DFT results

Crystal; Space group; Case; Method; Remark; Mg 2p core-level shift (CLS) referenced to the ideal bulk crystal [eV]
MgO; Fm-3m; Zr on Mg's site, charge +2, atom: Mg with 6 O at 2.04 to 2.17 Å, 3.1 Å from the defect; PBEsol ΔSCF on r²SCAN geometries; "such values missed their lab check, which had only other elements; the frozen core may make Mg's shifts 10 to 20% too large"; 0.88